Calculated properties

Task: estimate the HSE06 hybrid DFT result for Cr on Ga's site in zinc-blende GaAs in F-43m (charge 0, spin 3/2, about C3v symmetry, nucleus: As with 4 Ga at 2.45 to 2.46 Å, 6.18 Å from the atom with the most spin, mean of 6 alike) (remark: the isotropic part lacks core polarization; in a test radical the isotropic part was over 25% off the all-electron value).
Answer: ⁷⁵As isotropic hyperfine coupling constant a_iso -1.83 MHz and axial hyperfine interaction parameter b for ⁷⁵As (where A∥ = a + 2b) -2.32 MHz